compound & symmetry & system & theory & remark & result \\
\hline
calcium copper silicide CaCu6Si2 & P4/mmm & lead incorporated on the silicon sublattice (PbSi), 1 in 8 & HISS & - & DOS within ~0.4 eV of EF 0.220 states/eV per atom \\
tantalum tungsten tin sulfide TaW2SnS8 & P3m1 & neutral tantalum-on-tungsten antisite (TaW) (site 2 of 2), 36-atom cell, from the pure elements & r2SCAN+SOC & doubtful: it includes the strain energy of another functional's geometry & ΔEf -1.21 eV \\
Ti2PtCuAl2 intermetallic & P-6m2 & - & PBEsol & - & DOS within ~0.2 eV of EF 0.825 states/eV per atom; G_VRH 60.73 GPa; aggregate Young's modulus Y (VRH) 160.8 GPa; C11 277.6 GPa; C12 120.2 GPa; C13 99.39 GPa \\
tin germanide SnGe11 & C222 & neutral germanium vacancy (VGe) (site 1 of 5), 24-atom cell, Sn-rich & LDA & doubtful: it includes the strain energy of another functional's geometry & ΔEf 2.71 eV \\